Calculated properties

Heusler Co₂TiAl in No. 225 by r²SCAN → bulk elastic modulus 173 GPa